{"formula": "Ga3BP4", "sg": "R3m", "case": "+1% uniaxial strain along [0001]", "xc": "evGW@r²SCAN", "theoretical Eg^dir [eV]": 1.821}